{"formula": "β-gallium(III) oxide", "case": "complex formed by substitutional S on the O site and an O-site vacancy, 3-fold Ga-coordinated O site (mean distance 1.91 Å) and 3-fold Ga-coordinated O site (mean distance 1.87 Å), total magnetic moment 1 μB for q = +1 and 0 μB for q = 0, metastable configuration for q = +1", "xc": "DD-r2SCAN", "remark": "one charge is never the lowest (negative U); such values missed their lab check", "relaxation energy (charge +1, from the geometry of charge 0) [eV]": 1.20, "Huang Rhys factor (charge +1, from the geometry of charge 0)": 43, "effective phonon energy (charge +1, along the +1/0 configuration coordinate) [meV]": 23, "relaxation energy (charge 0, from the geometry of charge +1) [eV]": 1.38, "Huang Rhys factor (charge 0, from the geometry of charge +1)": 41, "effective phonon energy (charge 0, along the +1/0 configuration coordinate) [meV]": 29}
{"formula": "2H-MoTe2 (P63/mmc) with Nb on 4.17% of the Mo sites (5.4×10²⁰ cm⁻³)", "case": "bulk layered crystal, periodic array of neutral dopants, at the undoped r2SCAN+rVV10 lattice, no spin-orbit coupling", "xc": "HSE06 on r2SCAN+rVV10 geometries", "remark": "this method missed its lab check", "calculated change in the band gap (undoped host with as many holes in jellium) [eV]": -0.024}
{"formula": "amorphous In-Ga oxide (In:Ga = 1:5)", "case": "Ga atom (bonded to 4 O; 2.53 Å from the defect) at interstitial H (charge +1; as a hydroxyl; nearest metals Ga at 2.4 Å, Ga at 2.5 Å, Ga at 2.7 Å, Ga at 2.7 Å and In at 3.5 Å)", "xc": "DFT-r2SCAN", "remark": "such values missed their lab check; a learned potential made the glass; includes a lasting rearrangement of the glass", "quadrupole coupling C_Q of ⁷¹Ga [MHz]": -27.4, "field-gradient asymmetry η": 0.72}
{"formula": "monoclinic zirconium dioxide", "sg": "P21/c", "case": "substitutional Se on the O site, at the O site with 4 Zr neighbors (average distance 2.21 Å), spin moment 0 μB in the +4 charge state and 1 μB in the +3 charge state, with the +3 charge state in a metastable structure", "xc": "r2SCAN + one-dimensional multiphonon theory with HSE06 coupling", "remark": "it has rearranged away from the named sites; one charge is never the lowest (negative U); the carrier changes its orbital on the way; from an extrapolated curve; near or past the s-wave limit, so it only shows fast capture; such values missed their lab check badly, and real capture can be far faster", "direct multiphonon capture cross-section at 300 K (electron capture at charge +4) [cm²]": 1.1e-13}